Calculated properties

r²SCAN run on GaMg2SbO6 (space group R3) finished: r.m.s. amplitude of thermal vibration of Mg along the c-axis at T = 298 K = 0.073 Å, Mg RMS displacement ⊥ c at 298 K = 0.067 Å, r.m.s. amplitude of thermal vibration of Ga along the c-axis at T = 298 K = 0.064 Å, Ga RMS displacement ⊥ c at 298 K = 0.060 Å, r.m.s. amplitude of thermal vibration of Sb along the c-axis at T = 298 K = 0.051 Å, Sb RMS displacement ⊥ c at 298 K = 0.050 Å
HSE06 + spin-orbit coupling run on OsPS (space group P21/c), electrons finished: thermopower S with 1e+18 carriers/cm³ at 300 K = -540 μV K⁻¹, thermopower S with 1e+19 carriers/cm³ at 300 K = -344 μV K⁻¹, thermopower S with 1e+20 carriers/cm³ at 300 K = -170 μV K⁻¹, thermopower S with 1e+21 carriers/cm³ at 300 K = -71 μV K⁻¹
r²SCAN run on BiSrO2Br (space group Cmcm) finished: Sr phonon band center = 130 cm^-1, Bi phonon band center = 117 cm^-1, O phonon band center = 390 cm^-1, Br phonon band center = 78 cm^-1
PBEsol + spin-orbit coupling run on ZnIrNiTi (space group I-4m2) finished: resistivity ρ at 300 K = 13 μΩ cm
r2SCAN+U run on SrMnSeO6 (space group P312) finished: ΔE_hull = 81 meV/atom, density = 4.67 g/cm³
r²SCAN run on MnY6Si2S14 (space group P3) finished: Y phonon band center = 136 cm^-1, Mn phonon band center = 150 cm^-1, Si phonon band center = 398 cm^-1, S phonon band center = 247 cm^-1
r2SCAN+U run on Mg2CoTa2O8 (space group C2/c), at 300 K finished: median mean free path of heat-carrying phonons = 37 nm, median speed of heat-carrying phonons = 2.7 km s⁻¹, median lifetime of the phonons responsible for heat conduction = 13 ps
r²SCAN run on Ti4ON3 (space group Pm-3m) finished: ΔSC = 3.9 meV, relative width of the superconducting gap distribution = 46 %, London magnetic penetration depth = 38 nm, SC coherence length (ξ) = 16 nm, phonon-enhanced Sommerfeld coefficient = 19 mJ/(K² mol of formula units), D(EF) including both spins = 0.47 per eV per atom